Task: estimate the r2SCAN result for an O atom (bonded to 2 Ga and 1 Zn; 3.51 Å from the defect) at interstitial H (charge +1; as a hydroxyl; nearest metals Zn at 2.3 Å, Ga at 2.4 Å, Ga at 2.9 Å, Zn at 3.0 Å and Ga at 3.1 Å) in amorphous oxide of Ga and Zn in the atomic ratio 2:1 (remark: not checked against measurements; a learned potential made the glass; includes a lasting rearrangement of the glass; without the cell's charged background, about 0.2 eV higher per unit of positive charge; with the core hole its sign may differ).
Answer: initial-state contribution to the O 1s binding energy shift from the average over O atoms in the defect-free film 0.11 eV and initial-state ΔBE(O 1s) vs. the same atom without the defect -0.06 eV

Q: What does r2SCAN give for vanadium replacing B in c-boron nitride (μ_tot(q = +1) = 1 μB, μ_tot(q = 0) = 2 μB)?
A: The ΔQ (+1/0) is 0.51 amu^½ Å and the largest shift in atomic position between the relaxed +1 and 0 charge states is 0.05 angstrom.

Task: estimate the HSE06 on r²SCAN geometries result for a Zn atom (bonded to 3 O and 1 H; to 4 O without the defect; 1.84 Å from the defect) at an O vacancy holding one H (charge +1; as H on metal; the missing O was bonded to 2 Ga and 1 Zn; nearest metals Ga at 1.8 Å, Zn at 2.0 Å, Ga at 3.1 Å, Ga at 3.5 Å and Zn at 3.6 Å) in amorphous oxide of Ga and Zn in the atomic ratio 1:1 (remark: such values missed their lab check; a learned potential made the glass).
Answer: ⁶⁷Zn quadrupolar coupling constant C_Q 22.9 MHz

Task: estimate the DD-PBE0 on HSE06 geometries result for a pair made of Ta replacing Zr and Al replacing Zr (Ta_Zr–Al_Zr) in m-zirconia (charge -1, spin 1/2, about C1 symmetry, nucleus: Ta with 7 O at 2.02 to 2.23 Å, part of the defect and with the most spin).
Answer: N↑ − N↓ in the atom's Voronoi cell 0.582 electrons

Task: estimate the r2SCAN result for one helium atom introduced into the amorphous W2N structure (mean of the supercells, without zero-point correction) (remark: not checked against measurements; a cell of the glass isn't fully settled; a learned potential made the glass).
Answer: solution energy at the most stable site per atom, from He gas 0.98 eV

Task: estimate the PBEsol on HSE06 geometries result for a pair made of Ta replacing Hf and Mg replacing Hf (Ta_Hf–Mg_Hf) in m-hafnium oxide (charge 0, spin 1/2, about C1 symmetry, nucleus: O with 3 Hf at 2.03 to 2.15 Å, 2.81 Å from the atom with the most spin) (remark: this charge is never the stable one).
Answer: isotropic hyperfine interaction with the oxygen-17 nucleus -4.34 MHz, ¹⁷O anisotropic HFCC A_aniso (A∥ = A_iso + 2A_aniso) -10.3 MHz, e²qQ/h for ¹⁷O -1.19 MHz and N↑ − N↓ in the atom's Voronoi cell 0.065 electrons

Q: What does LAK on r²SCAN geometries give for an O atom (bonded to 2 In and 2 Zn; 2.59 Å from the defect) at an O vacancy (charge +2; the missing O was bonded to 4 In; nearest metals In at 2.3 Å, In at 2.7 Å, In at 2.7 Å, In at 2.8 Å and In at 3.4 Å) in amorphous oxide of In and Zn in the atomic ratio 5:1 (remark: such values missed their lab check; a learned potential made the glass)?
A: The electric quadrupole coupling constant C_Q of the O-17 nucleus is -1.40 MHz.

Task: estimate the transition-state theory with Eckart tunneling on ωB97M-V//ωB97X-D3(BJ) result for the gas-phase oxidative addition TaHCp2 + H2O → TaH2Cp2(OH) (remark: this method missed its lab check on rates; needs a change of spin, so may be far slower; may be far slower at low pressure; a path in another spin may be far faster; strong spin-orbit coupling is left out).
Answer: log10 k_HPL (singlet pathway, T = 100 °C, k in cm³/molecule/s) -16.3, log10 k_HPL (singlet pathway, T = 200 °C, k in cm³/molecule/s) -15.9, log10 k_HPL (singlet pathway, T = 300 °C, k in cm³/molecule/s) -15.5 and log10 k_HPL (singlet pathway, T = 400 °C, k in cm³/molecule/s) -15.2

Q: What does optB88-vdW//rev-vdW-DF2 give for HCO adsorbed on Ir(211) precovered with 1.8 CH2CHCH2 per nm² (1.09 nm² cell) (remark: the same calculation in rev-vdW-DF2 missed its lab check on clean surfaces)?
A: The formation energy (gas-phase references: CH4, H2O, H2) is 0.64 eV and the change in adsorption energy relative to the clean surface (positive = weaker binding) is 0.04 eV.

Task: estimate the PBEsol on HSE06 geometries result for an O vacancy (charge 0; 0.1 Å into the amorphous HfO2 from the SiO2/HfO2 interface nearest the channel's upper face; nearest its centre are Si at 1.3 Å, O at 1.7 Å and Hf at 2.1 Å) in a stack of HfO2/SiO2 on Si(001) (remark: atoms' shifts narrowly missed their lab check; one small model of the interface; includes a wider rearrangement of the stack; atoms move off their sites).
Answer: defect-induced Si 2p core-level binding-energy shift without final-state effects, for an individual atom 1.3 Å from the defect centre -0.31 eV, defect-induced O 1s core-level binding-energy shift without final-state effects, for an individual atom 1.7 Å from the defect centre 0.82 eV, defect-induced Hf 4f core-level binding-energy shift without final-state effects, for an individual atom 2.1 Å from the defect centre -0.19 eV, defect-induced O 1s core-level binding-energy shift without final-state effects, for an individual atom 2.4 Å from the defect centre 0.13 eV, defect-induced Hf 4f core-level binding-energy shift without final-state effects, for an individual atom 2.5 Å from the defect centre 0.37 eV and defect-induced O 1s core-level binding-energy shift without final-state effects, for an individual atom 2.6 Å from the defect centre -0.36 eV

Task: estimate the PBEsol result for the band of the umbrella of CH3 bonded to N (mixed with the antisymmetric deformation of CH3 bonded to N; 7 modes per cell) at the reacting site after the step Hf(NMe2)4 → Hf(NMe2)3* + NMe2* on AlN(10-10) (bare) (A_cell = 0.9 nm²) (remark: the product may have lower forms).
Answer: ω_harm (intensity-weighted mean) 1361 1/cm

Task: estimate the r²SCAN+rVV10 result for S on O's site near the interface of amorphous Al2O3 on monolayer MoS2 (6.6 Å into the amorphous Al2O3 from interface 1, at a site bonded to 3 Al) (remark: one site in one model; one charge is only metastable; the same calculation in HSE06 missed its lab check).
Answer: energy separation from the monolayer MoS2 VBM up to the (+1/0) transition level -0.34 eV

Task: estimate the r²SCAN+rVV10 result for the reaction H(surface) + 1/2 F2(g) → F(surface) + 1/2 H2(g) on (2×1)-reconstructed Ge(100) with one H on every dimer atom after H→F exchange of 4.7 per nm² (A = 1.28 nm² per surface cell) (remark: this method missed its lab check on metals).
Answer: avg. reaction energy, zero to current coverage -3.13 eV

Q: What does ωB97M-V/SMD//B3LYP-D4 give for Ge-Si bond oxidation in an aqueous medium with HO2⁻ as the oxidant (SiGe represented by a Ge(OH)3-SiH3 cluster) (3 more waters included explicitly, 1 mol dm⁻³ etchant, oxidation proceeds stepwise) (remark: this method missed its lab check)?
A: The electronic energy of the third transition state relative to the separated reactants (Ge-O forms and O-O breaks) is -58.6 kJ/mol.

Q: What does r²SCAN+rVV10 give for the band of the antisymmetric C-H stretch of CH3 bonded to N (the lower in wavenumber of 2 such; 3 modes per cell) at the reacting site after the step O-SiMe3* + Sn(NMe2)4 → O-Sn(NMe2)3* + SiMe3(NMe2) (earlier: SiMe3(NMe2) binds at O-H and loses NMe2 as HNMe2) on Q³ α-cristobalite SiO2(101) surface (4.9 SiOH nm⁻²) (A_cell = 1.6 nm²) (remark: such values missed their lab check in r2SCAN+rVV10; the product may have lower forms)?
A: The ω_harm (intensity-weighted mean) is 3034 1/cm, the 0→1 transition wavenumber (Morse oscillator estimate) is 2905 1/cm and the harmonic vibrational frequency upon H-to-D isotopic substitution is 2246 1/cm.

Task: estimate the r2SCAN result for interstitial H (H_i) diffusion in Nb4N3 [I4/mmm] (rate-limiting transition state for 3D diffusion, H adjacent to 1 N).
Answer: Bader charge on H 0.26 e and H Bader volume 1.7 Å³

Q: What does r2SCAN give for N_O with added H near the a-Al2O3/a-InGaZnO4 interface (a-InGaZnO4 side of interface 2, d = 0.6 Å) (remark: one site in one model; includes a wider rearrangement of the stack; an unsure charge correction; its depth differs with its charge; not checked against measurements)?
A: The passivation reaction energy referenced to H2 molecules, with the Fermi level at mid-gap of amorphous InGaZnO4 (negative = exothermic) is -1.62 eV.

Task: estimate the LC-ωPBE-D3(BJ)/SMD//B3LYP-D4 result for the aqueous cleavage of the Si-O bond of Si(OH)2-O in the ring Si(OH)2O(SiH2O)3 (a cluster model of SiO2) by HO2⁻ (keeping its O-O bond) (microsolvated by 3 extra waters, 1 mol/L etchant, associative route) (remark: this method missed its lab check).
Answer: ΔG of the reactant complex vs. separated reactants (25 °C) -18.5 kJ mol⁻¹, ΔG‡(TS1) vs. separated reactants (Si–O formation, 25 °C) 31.0 kJ mol⁻¹, free energy of the adduct intermediate relative to the isolated reactants at 25 °C 5.5 kJ mol⁻¹, Gibbs free energy change ΔG on going from the separated reactants to the second TS (Si–O scission) at 25 °C 44.2 kJ mol⁻¹ and Gibbs free energy of the product complex relative to the separated reactants at 25 °C 2.8 kJ mol⁻¹

Q: What does BEEF-vdW on rescaled rev-vdW-DF2 geometries give for an adsorbed Cl atom on PtSi(011) with Si termination (a, b, c labelled so that b < a < c, 1.3 Cl atoms per square nanometre, lowest-energy site) (remark: the same calculation in rev-vdW-DF2 missed its lab check on pure metals)?
A: The energy of HCl(g) → adsorbed Cl + ½ H2(g), negative if exothermic is -1.51 eV.

Q: What does PBEsol give for the step along [1-210] (that of faces tilted towards (10-10)) on the (10-11) surface of Co [P63/mmc] (unreconstructed, terrace ending in a close pair of planes, one layer high, from the vicinal (20-21) surface with terraces 8.0 Å wide, lowest-energy edge termination in PBEsol, whose least coordinated atom is Co with 8 neighbours) (remark: such dipoles came out smaller than the few measured ones)?
A: The step-edge dipole p_step per unit cell along the step (positive if the work function drops) is 0.039 D.

Q: What does RPBE//rev-vdW-DF2 give for the reaction SiH3CH3* → SiH2CH3* + H* on Si-terminated CoSi2(111) precovered with 2.7 Me-amd per nm² (1.49 nm² cell, Me-amd: N,N'-dimethylacetamidinate) (remark: the layer rearranges into a lower form than its reference; the layer has a lower arrangement that the search missed; counts from the reactant's rearranged layer; the top may be too high, as its layer is in a higher form than the reactant's; the reactant is unbound in this method, so this means little)?
A: The activation barrier relative to the adsorbed reactant is 1.58 eV.

Q: What does optB88-vdW//rev-vdW-DF2 give for dissociation of adsorbed SiH2I2 into SiH2I* and I* on Si-terminated NiSi2(111) bearing 1.7 PF3 per nm² (lateral cell area: 1.15 nm²) (remark: the same calculation in rev-vdW-DF2 missed its lab check on clean surfaces' barriers; an adsorbed state may be short-lived; only an estimate, as no saddle converged)?
A: The activation barrier relative to the adsorbed reactant is 0.14 eV and the transition-state energy relative to the separately adsorbed products is 1.39 eV.

Q: What does RPBE on rescaled r²SCAN geometries give for a suspended (0001)-oriented film, 1.08 nm in thickness, of Os (osmium) [P63/mmc] (thickness: 5 atomic layers, adsorbate: O (ordered, top side only), coverage: 7.7 atoms/nm²) (remark: this method missed its lab check on elements' work functions)?
A: The (Φ_top + Φ_bottom)/2 is 5.29 eV.

Q: What does binary-encounter-Bethe (BEB) theory on Hartree-Fock orbitals with an ωB97M-V threshold give for gaseous SbCl2(OSiMe3) (name: dichloro(trimethylsiloxo)antimony) (remark: not checked against measurements)?
A: The total electron ionization cross section at 12 eV is 0.616 Å², the total electron ionization cross section at 15 eV is 2.68 Å², the total electron ionization cross section at 20 eV is 8.17 Å², the total electron ionization cross section at 30 eV is 15.7 Å², the total electron ionization cross section at 50 eV is 21.8 Å² and the total electron ionization cross section at 70 eV is 23.0 Å².